Simulation summary

G0W0 with the Wannier-Mott model (from r2SCAN) run on Ba₂O₆TeZn in Fm3̄m, cubic finished: energy of the lowest direct exciton by G0W0 and the Bethe-Salpeter equation = 3.07 eV
G0W0 with the Wannier-Mott model (from r2SCAN) run on Cs₄SSe₃Te₂ in P1, triclinic finished: energy of the lowest direct exciton by G0W0 and the Bethe-Salpeter equation = 1.88 eV
G0W0 with the Bethe-Salpeter equation (from r2SCAN) run on beta-B₄CaO₇ finished: energy of the lowest direct exciton by G0W0 and the Bethe-Salpeter equation = 9.74 eV, computed binding energy of the exciton that the optical gap counts = 1.29 eV
G0W0 with the Bethe-Salpeter equation (from r2SCAN) run on Na₂SSe₂Ti in Imm2, orthorhombic finished: energy of the lowest direct exciton by G0W0 and the Bethe-Salpeter equation = 2.08 eV, computed binding energy of the exciton that the optical gap counts = 0.55 eV
G0W0 with the Bethe-Salpeter equation (from r2SCAN) run on CaMg2P2 in P-3m1 finished: energy of the lowest direct exciton by G0W0 and the Bethe-Salpeter equation = 3.39 eV, computed binding energy of the exciton that the optical gap counts = 0.23 eV
G0W0 with the Wannier-Mott model (from r2SCAN) run on Ge₂Li₂Mg₅Te₈ in P3̄m1, trigonal finished: energy of the lowest direct exciton by G0W0 and the Bethe-Salpeter equation = 1.86 eV
G0W0 with the Wannier-Mott model (from r2SCAN) run on CaLa2Te4 in I-42d finished: energy of the lowest direct exciton by G0W0 and the Bethe-Salpeter equation = 2.21 eV
G0W0 with the Wannier-Mott model (from r2SCAN) run on Na2MgSnS4 in P2/m finished: energy of the lowest direct exciton by G0W0 and the Bethe-Salpeter equation = 2.30 eV
G0W0 with the Bethe-Salpeter equation (from r2SCAN) run on NbO₃Rb in R3m, rhombohedral finished: energy of the lowest direct exciton by G0W0 and the Bethe-Salpeter equation = 4.44 eV, computed binding energy of the exciton that the optical gap counts = 0.75 eV